DFT results

compound & symmetry & case & theory & remark & surface energy per unit area [J/m²] \\
\hline
Pt2Co & I4/mmm & (1 1 0) surface plane, 3.8 Å film & LDA+SOC & doubtful: it includes the strain energy of another functional's geometry & 2.69 \\
Cu2Pt & P-3m1 & (11-20) surface plane, 8.0 Å film & r2SCAN & - & 1.96 \\
Ba4SiGe & R-3m & (11-20) surface plane, 11.1 Å film & r2SCAN & - & 0.48 \\
Zn2MgSe3 & I-4m2 & (1 0 0) surface plane, 4.0 Å film & vdW-DF3-opt1 & doubtful: it includes the strain energy of another functional's geometry & 0.45 \\
PtBa4P & C2/c & (0 0 1) surface plane, 6.3 Å film & r2SCAN+SOC & doubtful: it includes the strain energy of another functional's geometry & 0.29 \\
InPd2Ti & P63/mmc & (10-10) surface plane, 3.8 Å film & r2SCAN & - & 1.76 \\
Ti3Nb3Ge2Si & P-62m & (10-10) surface, 11.8 Å film & PBEsol & - & 2.44 \\
PdZn5 & Amm2 & (010) surface, 7.0 Å film & PBEsol & - & 1.20 \\
AgCu2Al4 & I4mm & (100) surface, 4.1 Å film & r2SCAN & doubtful: it includes the strain energy of another functional's geometry & 1.23 \\
VAlO3 & P21/m & (100) surface, 4.9 Å film & r2SCAN+D3(BJ) & not the ground state & 1.77 \\
Zn2MgTe3 & Cmc21 & (1 1 0) surface plane, 12.8 Å film & r2SCAN+SOC & doubtful: it includes the strain energy of another functional's geometry & 0.29 \\
YRh2B2C & I4/mmm & (100) surface, 3.7 Å film & r2SCAN+SOC & - & 1.99 \\
AlGa3N4 & R3m & (11-20) surface plane, 4.7 Å film & HSE06 & - & 2.14 \\
Pt3Ru4 & I4/mmm & (1 1 0) surface plane, 3.8 Å film & PBEsol & - & 2.90 \\
Hf2ZnC & Cmcm & (001) surface, 6.7 Å film & vdW-DF3-opt1 & doubtful: it includes the strain energy of another functional's geometry & 1.97 \\
AuAsO3 & C2/m & (1 0 0) surface plane, 9.7 Å film & LDA & doubtful: it includes the strain energy of another functional's geometry & 0.99 \\
Sr4S3 & R-3m & (10-11) surface plane, 7.3 Å film & r2SCAN+SOC & doubtful: it includes the strain energy of another functional's geometry & 0.87 \\
LaO3 & Cmcm & (0 0 1) surface plane, 10.4 Å film & r2SCAN & doubtful: the cell's symmetry or starting geometry may have kept it from a lower structure & 0.77 \\
VMnKF6 & P312 & (11-20) surface plane, 5.5 Å film & r2SCAN & doubtful & 0.43 \\
TiBi4 & C2/c & (001) surface, 4.5 Å film & r2SCAN & - & 0.44 \\
Sc5Y2N7 & C2/m & (0 0 1) surface plane, 14.3 Å film & PBEsol & - & 1.88 \\
SnFeCu2S4 & I-42m & (1 0 0) surface plane, 10.8 Å film & LDA & not the ground state & 1.03 \\
TiScN & Pnma & (1 0 0) surface plane, 10.6 Å film & HSE06 & doubtful: it includes the strain energy of another functional's geometry & 1.75 \\
In3Pt2Ca3 & P-62m & (10-10) surface plane, 12.7 Å film & r2SCAN+SOC & - & 0.92 \\